Calculated properties

Q: What does HISS give for the intermetallic Rh₂Pd₁₃ (001) surface (P-1) (thickness t = 7.6 Å)?
A: The magnetic moment is 0.6 μB per atom.

Q: What does r2SCAN+rVV10 give for an atomically thin sheet of GeTiSe₃ (R-3) (2 monolayers)?
A: The magnetic moment is 0.0 μB per atom.